Q: What does PBE+U give for Gd₂Rh₂CdSn₃ (Cmcm)?
A: The unit-cell edge length a is 4.424 Å, the b is 16.76 Å and the unit cell dimension c is 9.970 Å.

Experimentally, PbZrO3 (Pm-3m) has a = 4.16 Å (cubic perovskite, paraelectric, 523 K) and a density of 7.9826 g/cm³ (cubic perovskite, 520 K, X-ray density from lattice constant).
Task: estimate the PBEsol result for cubic PbZrO3 (Pm-3m).
Answer: unit-cell edge length a 4.140 Å, density 8.105 g/cm3 and average distance from each atom to its closest neighbor 2.242 Å

Task: estimate the PBEsol result for Pt₃NiGe₂Si₂ (Pm).
Answer: unit-cell edge length a 5.575 Å, b 3.554 Å, unit cell dimension c 5.951 Å, density 11.90 g/cm3, average distance from each atom to its closest neighbor 2.409 Å and β (conventional cell) 90.41 °

Task: estimate the PBE result for a two-dimensional (2D) nanosheet of SnGeSb₄Te₈.
Answer: unit-cell edge length a 4.308 Å, b 7.470 Å, average distance from each atom to its closest neighbor 2.998 Å and geometric thickness (center to center of the outermost atoms) 11.34 Å